First-principles data

wolframite-type ScTaO4, under uniaxial strain of -2.4% in the [010] direction / r²SCAN (remark: doubtful) / electron effective mass: 2.08 m₀
HBr phase III (Cmc21), +2.4% biaxial strain in the (001) plane, other dimensions held / HSE06@PBE / calculated min. direct gap: 5.915 eV